Computed values

monoclinic Ga2HgTe2S2 in C2, no. 5; r²SCAN+rVV10; electric field gradient V_zz at Hg: -15.8 ×10²¹ V/m²; mercury electric field gradient (EFG) asymmetry parameter: 0.09; magnitude of e²qQ/h at the Hg site: 148 MHz; position of the highest-frequency peak in the mercury NQR spectrum: 74.2 MHz
monoclinic TiMg3BaN4 in Cm, no. 8, point defect Al_{Mg}, 2a (0.65, 0, 0.83); DD-RSH-CAM (remark: further charges may be stable); (+1/0) thermodynamic transition level below the conduction band edge: 0.35 eV
cubic Pd7Ni in Fm-3m, no. 225; DFT-r2SCAN; stiffness coefficient c11: 233 GPa; stiffness coefficient c12: 156 GPa; stiffness coefficient c44: 85.5 GPa
hexagonal AuNb4SiC2 in P-6m2, no. 187; DFT-r2SCAN; electric field gradient V_zz at C: -0.09 ×10²¹ V/m²
monoclinic MnP2S6 in C2/c, no. 15; r²SCAN+SOC; orbital magnetic moment of manganese with spins along [−0.71 0 1]: 0.005 μB; Mn orbital moment for magnetization along the b axis: 0.005 μB
Sr3IrGe3 in Cmcm, 193Ir Mössbauer spectrum; DFT-r2SCAN; Ir quadrupole splitting: 2.95 mm/s; electric field gradient V_zz at Ir: 17.7 ×10²¹ V/m²; iridium electric field gradient (EFG) asymmetry parameter: 0.71
tetragonal Mn5Si in P4/mmm, no. 123; r²SCAN+SOC; magnetocrystalline anisotropy coefficient: -0.45 MJ/m³; MAE: -0.044 meV per magnetic atom
Ba3Mg2Ga4 in C2/m; DFT-r2SCAN; distance between nearest gallium atoms: 2.52 angstrom; first-neighbor distance r(Mg–Ga): 2.70 angstrom; first-neighbor distance r(Ba–Ga): 3.53 angstrom
Ti2RhPd9 in P4/mmm; r²SCAN+SOC; Rh orbital moment for magnetization along the b axis: 0.194 μB
cubic AlAg6Ba12 in Im-3, no. 204; DFT-r2SCAN; density of states at the Fermi level: 0.71 per eV per atom; γ_bare: 31.7 mJ/(mol K²)
hexagonal Au2MnZr6 in P-62m, no. 189; r²SCAN+SOC; orbital moment μ_L of Mn for spins parallel to the c axis: 0.007 μB; orbital magnetic moment of manganese with spins along the a axis: 0.000 μB
monoclinic MnMg4O5 in C2/m, no. 12; DFT-r2SCAN; magnetic ordering temperature in the mean-field approximation: 127 K; Curie–Weiss temperature: -129 K; magnon energy bandwidth: 14 meV; maximum spin wave speed c_max: 6.1 km/s